Formula & Space group & Method & Remark & Result \\
\hline
SrZr₀.₂₅Ti₀.₇₅O₃/SrGeO₃ interface, strained to NdGaO₃ (001) & - & a dielectric-dependent hybrid with spin–orbit coupling & - & valence band offset ΔEv (positive if lower in SrGeO₃) -0.144 eV; theoretical band gap of SrZr₀.₂₅Ti₀.₇₅O₃ 3.82 eV; theoretical band gap of SrGeO₃ 2.32 eV \\
I4/mmm In(101) on Pm-3m CsPbCl3(110), fit 3 & - & r2SCAN+rVV10 & - & shortest nearest-neighbour distance across the interface 2.84 Å; dipole potential step across the interface 0.000723 eV \\
Cu₂Mg₃S₄ (copper magnesium sulfide) & R-3m, #166 & DFT-r2SCAN & - & average volume per atom 16.4 Å^3/atom \\
Fm-3m Au(100) on R-3m NaInSe2(10-14) & - & r2SCAN+rVV10 & - & shortest nearest-neighbour distance across the interface 2.77 Å; dipole potential step across the interface 1.03 eV \\
CuCl (110) on CdP₂ (100), fit 3 & - & r2SCAN+rVV10 with HSE06 band edges & - & valence band offset ΔEv (positive if lower in CdP₂) -0.247 eV; conduction band offset ΔEc (positive if lower in CdP₂) -0.000497 eV \\
intermetallic HfRuRh₂In₂ & P4/nmm, #129 & DFT-r2SCAN & - & net magnetic moment μ 0.00 μB per atom \\
Zr₃Al₃C₅ (0001)/AlSb (111)B interface & - & r2SCAN+rVV10 & this method failed a lab check: work of separation & work of separation 1.60 J/m^2 \\
perovskite CaSnO₃ (100)/rhombohedral LaAlO₃ (10-14) interface & - & r2SCAN+rVV10 & - & work of separation 3.43 J/m^2; shortest nearest-neighbour distance across the interface 1.93 Å; dipole potential step across the interface 0.156 eV \\